Computed values

Q: What does DD-PBE0 on HSE06 geometries give for the iron-aluminum pair (Fe$_{Ga}$–Al$_{Ga}$) in β-Ga$_{2}$O$_{3}$ (C2/m) (charge 0, spin 5/2, on the Ga site with 6 O at a mean 2.00 Å and the Ga site with 6 O at a mean 2.00 Å, about C1 symmetry, nucleus: Ga with 4 O at 1.83 to 1.86 Å, 3.3 Å from the atom with the most spin)?
A: The nuclear quadrupole coupling constant (NQCC) of gallium-69 is 14.7 MHz and the Voronoi atomic spin population ρ is 0.005 electrons.

Q: What does DD-PBE0 on HSE06 geometries give for the fluorine-tin pair (F$_{i}$–Sn$_{Ga}$) in GaN (charge +1, spin 1/2, about C1 symmetry, nucleus: Ga with 4 N at 1.95 to 1.96 Å, 2.68 Å from the atom with the most spin)?
A: The nuclear quadrupole coupling constant (NQCC) of gallium-69 is -2.81 MHz and the Voronoi atomic spin population ρ is -0.001 electrons.